compound, space group, method, shear modulus [GPa], Young's modulus [GPa]
ZnNiF6, R-3, r²SCAN, 37, 87